Simulation summary

DD-PBE0 on HSE06 geometries run on h-boron nitride, nitrogen–boron divacancy (Vac_N–Vac_B), at the measured lattice, charge -1, spin 1/2, about C2v symmetry, nucleus: B with 3 N at 1.44 to 1.47 Å, 3.81 Å from the atom with the most spin, mean of 2 alike finished: a_iso(¹¹B) = 5.76 MHz, dipolar hyperfine coupling T of ¹¹B (A∥ = a_iso + 2T) = 0.72 MHz, nuclear quadrupole coupling constant of ¹¹B = 3.68 MHz, integrated spin magnetization in the atom's Voronoi volume = 0.004 electrons
HSE06 run on c-silicon, Fe-B pair (Fe_i–B_Si), charge +1, spin 2, about Cs symmetry, nucleus: B with 4 Si at 2.10 to 2.17 Å and 1 Fe at 2.17 Å, part of the defect, 2.17 Å from the atom with the most spin (remark: in a test radical the isotropic part was over 25% off the all-electron value) finished: a_iso(¹¹B) = -4.57 MHz, dipolar hyperfine coupling T of ¹¹B (A∥ = a_iso + 2T) = 0.69 MHz
r²SCAN on HSE06 geometries run on zinc-blende silicon carbide, B substitutional on C, 3C polytype, charge 0, spin 1/2, about C1 symmetry, nucleus: B with 4 Si at 1.92 to 2.02 Å, part of the defect and with the most spin (remark: in a test radical the isotropic part was over 25% off the all-electron value) finished: a_iso(¹¹B) = 30.3 MHz, dipolar hyperfine coupling T of ¹¹B (A∥ = a_iso + 2T) = 21.4 MHz
HSE06 run on α-quartz silica, Mg-B pair (Mg_Si–B_Si), charge 0, spin 1/2, about C1 symmetry, nucleus: B with 3 O at 1.35 to 1.38 Å, part of the defect, 3.04 Å from the atom with the most spin (remark: in a test radical the isotropic part was over 25% off the all-electron value) finished: a_iso(¹¹B) = -0.09 MHz, dipolar hyperfine coupling T of ¹¹B (A∥ = a_iso + 2T) = 0.71 MHz